Computed values

HSE06 predicts that Cu2CdSnS2Se2 (C2, no. 5) (ε_biax = +0.75% in the (001) plane) has a cell volume per atom of 23.3 Å3/atom.
PBEsol gives double perovskite Sr2AlTaO6 (Fm-3m, no. 225) (uniaxial strain ∥ [001]: +2.4%) a cell volume per atom of 11.9 Å3/atom.